Calculated properties

Compound & Symmetry & Theory & E$_{f}$ [eV per atom] \\
\hline
GaSc$_{6}$Te$_{3}$S$_{2}$ & C2/m & r2SCAN & -1.47 \\
C16H12K2N4O22U & P-1 & r²SCAN+U & -1.07 \\
HfTaNb2C4 & P2/m & r2SCAN & -0.78 \\
MoCu$_{3}$Te$_{4}$ & P$\bar{4}$3m & r²SCAN+rVV10 & -0.11 \\